Computed values

aqueous equilibrium [Sr(H2O)9]²⁺ + C10H12N2O8⁴⁻ ⇌ [Sr(C10H12N2O8)(H2O)3]²⁻ + 6 H2O, ligand, in any protonation state: ethylenediaminetetraacetate | PBE0-D3(BJ)/SMD//B3LYP-D4 with 12 explicit outer waters (remark: the same calculation in ωB97M-V/SMD missed its lab check; the method's mean absolute error on like measurements is 3.3 log units) | log10 of the binding constant at 25 °C 22.7
clean (100)-oriented TiN surface, O atom (in C4H10O3P; bonded to H and P) of reacted BuPO3H2 (split into C4H10O3P (on Ti) and H (on Ti)), coverage 0.56 per nm² | r2SCAN+rVV10 (remark: other products may be lower) | bond length O-H 1.05 Å | bond length O-P 1.57 Å | height above the adsorbate-free surface's top heavy atom 3.0 Å